GGA-PBEsol predicts that a neutral Ni antisite on the Pt site (Ni_{Pt}) in La3Pt2NiIn3 (space group P31m) (27-atom supercell, elemental reference states) has an E_f of 1.62 eV.

HSE06 hybrid DFT gives Sc5AuCu4(101) surface (space group P4/mmm) (12.7 Å thick) (remark: doubtful: it includes the strain energy of another functional's geometry) a surface energy γ of 1.52 J m⁻².

r2SCAN meta-GGA predicts that a W-for-Hf substitution (W_{Hf}) (14-fold site) in Hf4O (space group C2/c) (substitution level 1/24) has an a of 6.408 Å, a lattice constant b of 11.12 Å, a unit cell dimension c of 5.054 Å and a per-atom volume change ΔV/V0 of -1.281 %.

r2SCAN meta-GGA gives Ti6RuFe(100) surface (space group I4/mmm) (10.6 Å thick) a ⟨dNN⟩ of 2.576 Å, a separation of the film's two opposite outermost atomic planes of 8.503 Å and a shortest nearest-neighbor distance of 2.440 Å.

PBEsol+D3(BJ) gives Al4AsSb3(11-20) surface (space group P3m1) (10.6 Å thick) a conduction band minimum below the vacuum level of 3.94 eV.

mBJ predicts that a Sn-for-W substitution (Sn_{W}) in cubic WO3 (substitution level 1/8) has a calculated maximum bandgap in the neighbourhood of the Fermi energy of 0.887 eV and a calculated HOMO-LUMO energy gap ΔEHL of 0.000 eV. Measurements on undoped WO3 (P21/c) find a band gap of 2.72 eV.

r²SCAN+SOC predicts that a Sc-for-Zr substitution (Sc_{Zr}) in ZrV2Ga4 (space group I4/mmm) (substitution level 1/4) (remark: doubtful: it includes the strain energy of another functional's geometry) has a substitutional energy of -0.06 eV.

HSE06 hybrid DFT gives a neutral vacant N site (Va_{N}) in Zr2N2Te (space group P-3m1) (30-atom supercell, elemental reference states) (remark: doubtful: it includes the strain energy of another functional's geometry) an E_f of 2.99 eV.

r2SCAN meta-GGA predicts that a neutral vacant Sn site (Va_{Sn}) in InSnI3 (space group R-3) (30-atom supercell, elemental reference states) has an E_f of 0.48 eV.

r²SCAN+SOC gives Ba3RuN3(0001) surface (space group P6_3/m) (5.5 Å thick) (remark: doubtful: it includes the strain energy of another functional's geometry) a surface energy γ of 0.53 J m⁻².

r2SCAN meta-GGA predicts that a neutral vacant N site (Va_{N}) (site 2 of 7) in Ga4Al4N7As (space group Cm) (32-atom supercell) has an average outward movement of the atoms coordinating the defect site of -0.116 Å and a maximum host-atom displacement Δr_max of 0.330 Å.

GGA-PBEsol gives TaMo6(10-11) surface (space group R-3m) (7.6 Å thick) a DOS near EF (about ±0.2 eV) of 0.937 states/eV per atom.